Crystal  Symmetry  System  Method  Remark  Result
Ca2SnBi4  No. 139  neutral Ca vacancy, 28-site supercell  HSEsol  -  electronic DOS in a window of about ±0.4 eV centered on the Fermi energy 0.426 states/eV per atom
B2 PdIn  -  Rh substituting for In, Rh doping level: 6.25%  DFT (PBEsol)  -  electronic DOS in a window of about ±0.4 eV centered on the Fermi energy 0.362 states/eV per atom
Zr4RhGa  No. 97  neutral Rh-on-Zr antisite, 24-site supercell  r²SCAN+D3(BJ)  -  electronic DOS in a window of about ±0.4 eV centered on the Fermi energy 0.951 states/eV per atom
PdSnF6  P-31c  -  DFT (PBEsol)  doubtful: the average over energy may be far from the value at the Fermi level itself, and can even change the other way  electronic DOS in a window of about ±0.4 eV centered on the Fermi energy 0.595 states/eV per atom
MoAg3S4  No. 42  -  DFT (PBEsol)  -  electronic DOS in a window of about ±0.4 eV centered on the Fermi energy 0.409 states/eV per atom
In5Al  No. 65  neutral Al vacancy, 36-site supercell  DFT (PBEsol)  -  electronic DOS in a window of about ±0.4 eV centered on the Fermi energy 0.462 states/eV per atom
La3Ir2  No. 148  Sr substituting for La (10-fold site), Sr doping level: 5.56%  AM05  -  electronic DOS in a window of about ±0.4 eV centered on the Fermi energy 0.740 states/eV per atom
In2AlSb3  No. 36  Zn substituting for Al, 1/4 substitution  vdW-DF2  -  electronic DOS in a window of about ±0.4 eV centered on the Fermi energy 0.362 states/eV per atom
Yb2CdS4  No. 141  neutral Cd-on-S antisite, 28-site supercell  SCAN+rVV10  doubtful: a label or description may not fit the structure that was computed  electronic DOS in a window of about ±0.4 eV centered on the Fermi energy 0.276 states/eV per atom
TaW2MoS8  No. 8  P substituting for S (site 1 of 8), 1/32 substitution  DFT (LDA)  -  electronic DOS in a window of about ±0.4 eV centered on the Fermi energy 0.329 states/eV per atom
TaRuP  No. 62  -  optB88-vdW  -  electronic DOS in a window of about ±0.4 eV centered on the Fermi energy 0.352 states/eV per atom
ordered Sn0.5Ge0.1875Si0.3125  No. 6  P substituting for Si (site 3 of 5), 1/10 substitution  HSE12s  -  electronic DOS in a window of about ±0.4 eV centered on the Fermi energy 0.112 states/eV per atom
Mg6ZnGa  No. 38  -  r²SCAN+D3(BJ)+SOC  -  electronic DOS in a window of about ±0.4 eV centered on the Fermi energy 0.350 states/eV per atom
CoAl3  No. 164  -  r²SCAN+rVV10  -  electronic DOS in a window of about ±0.4 eV centered on the Fermi energy 0.470 states/eV per atom; spin polarization ratio near the Fermi energy -26.55 %; largest local spin magnetic moment μ_spin 1.016 μB
NbMoN2  No. 194  -  DFT (LDA)  -  electronic DOS in a window of about ±0.4 eV centered on the Fermi energy 0.296 states/eV per atom
Ge3Si11C2  P1  P substituting for C (next to 4 Si), 1 in 4  DFT (LDA)  -  electronic DOS in a window of about ±0.4 eV centered on the Fermi energy 0.138 states/eV per atom
La2Pd5Zn2  No. 123  -  DFT (PBEsol)  -  electronic DOS in a window of about ±0.4 eV centered on the Fermi energy 0.428 states/eV per atom
Nb3B4  C2/m  Hf substituting for Nb (7-fold site), 1 in 15  r²SCAN+SOC  -  electronic DOS in a window of about ±0.4 eV centered on the Fermi energy 0.274 states/eV per atom
Y2Au2Si3  No. 11  neutral Au-on-Si antisite (3-fold site), 28-site supercell  r²SCAN+SOC  -  electronic DOS in a window of about ±0.4 eV centered on the Fermi energy 0.266 states/eV per atom
Cu2ZnGaTe4  No. 121  neutral Cu-on-Zn antisite, 32-site supercell  hybrid DFT (HSE06)  -  electronic DOS in a window of about ±0.4 eV centered on the Fermi energy 0.405 states/eV per atom
VWCr2  No. 225  neutral vanadium vacancy, 32-site supercell  OFR2  -  electronic DOS in a window of about ±0.4 eV centered on the Fermi energy 0.827 states/eV per atom
In4Se3S2  C2/m  -  r²SCAN+SOC  -  electronic DOS in a window of about ±0.4 eV centered on the Fermi energy 0.233 states/eV per atom
SrY3In4  No. 123  -  hybrid DFT (HSE06)  -  electronic DOS in a window of about ±0.4 eV centered on the Fermi energy 0.470 states/eV per atom
TaNbCo3Al3  No. 99  neutral Al vacancy (12-fold site), 32-site supercell  HISS  -  electronic DOS in a window of about ±0.4 eV centered on the Fermi energy 0.364 states/eV per atom; spin polarization ratio near the Fermi energy 5.66 %; net spin magnetization integrated over the cell 20.97 μB; largest local spin magnetic moment μ_spin 2.215 μB